DFT results

TiWO4 (Pc) by PBEsol → density ρ 8.227 g cm⁻³, mean nearest-neighbour (NN) spacing 1.995 Å, lattice parameter along the a axis 4.897 Å, unit-cell edge length b 4.856 Å, lattice parameter c 5.148 Å, β (conventional cell) 102.8 degrees
SrCa2La (P4/mmm) by PBEsol → density ρ 3.114 g cm⁻³, mean nearest-neighbour (NN) spacing 3.759 Å, Sr–neighbour distance averaged over the 8 closest atoms 3.759 Å, La–neighbour distance averaged over the 8 closest atoms 3.759 Å